Computed values

crystal & space group & functional & formation energy from the elements [eV per atom] \\
\hline
In8Ga4Sb9P3 & No. 42 & DFT (PBEsol) & -0.1 \\
Mg4La4ZnCd3In4 & No. 215 & DFT (r2SCAN) & -0.4 \\